BaCa2MgSi2O8 (space group P-3)
functional: Boltzmann equation in r2SCAN
off-diagonal fraction κ_OD/κ_L at 300 K (BTE, r2SCAN): 12.55 %
r2SCAN Boltzmann-transport lattice thermal conductivity anisotropy (highest/lowest direction) at 300 K: 1.23
r2SCAN phonon thermal conductivity κ_ph in the direction of poorest heat conduction at 300 K: 3.16 W/m-K
mean relative phonon linewidth at 300 K (BTE, r2SCAN): 2.15 %
average lattice thermal conductivity at 300 K from the Boltzmann transport equation with r2SCAN: 3.40 W/m-K

Mg3Ag2 (space group I4/mmm), (110) surface plane
functional: r2SCAN meta-GGA
WF: 4.09 eV

C4N4Te (space group P212121)
functional: HSE06 with spin-orbit coupling
theoretical band gap E_g: 2.65 eV

NaCu6ScO8 (space group Pm-3)
functional: HSE06 hybrid DFT
maximum phonon frequency ω_max at Γ (HSE06, no NAC): 634 cm⁻¹
IR intensity of the strongest mode (HSE06): 4104 km/mol per formula unit
volume-normalised total infrared band strength at the HSE06 level: 49.46 km/mol per Å³
relative contribution of the most intense peak to the total infrared intensity at the HSE06 level: 50 %
position of the strongest IR peak (HSE06): 549 cm⁻¹

BaPd2S4 (space group P21/m), (201) surface plane
functional: r2SCAN meta-GGA
surface energy per unit area: 0.56 J m-2

Zn2HfO4 (space group C2/m)
functional: r2SCAN meta-GGA
maximum directional lattice thermal conductivity at 300 K from the Boltzmann transport equation with r2SCAN: 16.80 W/m-K

Heusler Cu2TiIn (space group Fm-3m)
functional: Meep, on r2SCAN
wire-grid polarizer extinction ratio at 365 nm: 40.9 dB
transmission of the wire grid at 365 nm: 60 %

ZnBeTe2 (space group I-42d)
functional: r2SCAN with independent particles and HSE06's gap, where absorption reaches 1 per μm
remark: 0.90 eV above the gap
photon energy at α = 1 × 10⁴ cm⁻¹: 3.57 eV

MnVSbO6 (space group Pbcn)
functional: Boltzmann equation in r2SCAN+U
coherence fraction κ_C/κ_L at 300 K (r2SCAN+U, BTE): 7.00 %
mean relative phonon linewidth at 300 K (r2SCAN+U): 1.3 %

β-zirconium(IV) molybdate
functional: the Bethe-Salpeter equation for an X-ray absorption spectrum (on r2SCAN's bands)
remark: at one of O's 4 sites
O K-edge XANES first-peak cross section (BSE): 1.21 Mb

manganochromite (manganese(II) chromite)
functional: HSE06 hybrid DFT
maximum phonon frequency ω_max at Γ (HSE06, no NAC): 693 cm⁻¹
IR intensity of the strongest mode (HSE06): 2813 km/mol per formula unit
volume-normalised total infrared band strength at the HSE06 level: 62.02 km/mol per Å³
relative contribution of the most intense peak to the total infrared intensity at the HSE06 level: 61 %
position of the strongest IR peak (HSE06): 464 cm⁻¹

KCu3Te2 (space group C2/m), (201) surface plane
functional: r2SCAN+rVV10
surface energy per unit area: 0.49 J m-2